La$_3$PtAg$_2$ (Cmmm) was studied in r2SCAN, where its 5d-projected electron count per La site in the occupied bands equals 2.2, its occupied La 5d band center relative to the Fermi level equals -2.08 eV, its 4f-projected electron count per La site in the occupied bands equals 0.2, its occupied La 4f band center relative to the Fermi level equals -1.93 eV, its 5d-projected electron count per Pt site in the occupied bands equals 8.9 and its occupied Pt 5d band center relative to the Fermi level equals -3.42 eV.

WNi$_2$Rh (I$\bar{4}$m2) was studied in r2SCAN, where its 5d-projected electron count per W site in the occupied bands equals 4.9, its occupied W 5d band center relative to the Fermi level equals -3.53 eV, its 3d-projected electron count per Ni site in the occupied bands equals 8.8, its occupied Ni 3d band center relative to the Fermi level equals -2.13 eV, its 4d-projected electron count per Rh site in the occupied bands equals 8.2 and its occupied Rh 4d band center relative to the Fermi level equals -3.51 eV.